First-principles data

Compound  Theory  Remark  Migration energy of the Al–vacancy pair on Cu sites along [1-40] [eV]  Em(Al_i) along [1-40], interstitial or interstitialcy [eV]
Al diffusion along the Σ17 (410)[001] symmetric tilt grain boundary in fcc Cu  r2SCAN  this method missed its lab check; may depend on the cell's width  1.02  1.32